First-principles data

1. RhTiCoSe4(010) (Cm, monoclinic), thickness t = 5.2 Å: DFT (r2SCAN) E_vac − E_CBM 4.93 eV
2. Mo2W3S7Se3 (Cm, monoclinic), two-dimensional (2D) nanosheet, 2 monolayers: HISS+SOC (remark: doubtful) E_vac − E_CBM 3.78 eV